Crystal	Symmetry	Case	Functional	Result
Y4BNS2	P2/m	-	GGA-PBEsol	lowest Γ-point phonon frequency excluding acoustic modes (imaginary reported as negative) 109.2 cm-1; electron-phonon mass enhancement parameter λ 0.208; mean free path l_e of conduction electrons at 300 K 11.29 nm
KAgTe	P-6m2	-	GGA-PBEsol	lowest Γ-point phonon frequency excluding acoustic modes (imaginary reported as negative) 59.54 cm-1; κ_l,avg (300 K) 1.556 W/m·K; phonon thermal conductivity perpendicular to the c-axis at 300 K 1.994 W/m·K; c-axis κ_lat at 300 K 0.682 W/m·K; Tr(κ_L)/3 at 300 K with zero isotopic mass variance 1.565 W/m·K
Pb4CdSTe4	R-3m	-1.6% biaxial strain in the (0001) plane	PET-OMAD-S (machine-learned potential)	lowest Γ-point phonon frequency excluding acoustic modes (imaginary reported as negative) 31.35 cm-1
Pb2MgSnTe4	R3m	+2% biaxial strain parallel to (11-20), zero out-of-plane strain	GGA-PBEsol	lowest Γ-point phonon frequency excluding acoustic modes (imaginary reported as negative) 32.72 cm-1